double perovskite Ba2MnMoO6 [Fm-3m] was studied in r²SCAN+U, where its calculated bandgap energy equals 1.53 eV. Within HSE06, rhombohedral BaTcF6 [R-3] is found to have a calculated bandgap energy of 4.35 eV. rhombohedral Tl4La3CeSe8 [R-3m] was studied in HSE06, where its calculated bandgap energy equals 2.03 eV. triclinic C6H17AsN2O5 [P-1] was studied in HSE06, where its calculated bandgap energy equals 5.59 eV. orthorhombic Ca2Au5Zn5 [Pmmm] was studied in r²SCAN, where its calculated bandgap energy equals 0.00 eV. monoclinic Tl3Ac2NpS6 [C2/m] was studied in r²SCAN+rVV10, where its calculated bandgap energy equals 1.60 eV. tetragonal SrCo2Ge2 [I4/mmm] was studied in HSE06, where its calculated bandgap energy equals 0.00 eV. Within HSE06, K6PtAs2 [R-3m] is found to have a calculated bandgap energy of 0.36 eV.